{"compound": "Pm-3m ZrRu(110) on Pm-3m SrTiO3(110)", "method": "r²SCAN+rVV10", "remark": "this method failed a lab check: work of separation", "work of interfacial separation [J m⁻²]": 2.31}